Within r2SCAN+U and PBEsol+U, CaCoN [P4/mmm] is found to have a highest polar longitudinal optical phonon frequency of 864 cm⁻¹.

Within r2SCAN+U and HSE06, CoF2 [P4_2/mnm] is found to have a highest polar longitudinal optical phonon frequency of 533 cm⁻¹.